Calculated properties

We ran r2SCAN meta-GGA on cubic CrFe$_3$Se$_4$ (P-43m, no. 215) (remark: doubtful) and found that its heat of formation is -0.25 eV/atom.
We ran r2SCAN+D3(BJ) on monoclinic BiSeCl (P2$_1$/m, no. 11) and found that its calculated minimum direct band gap is 1.913 eV.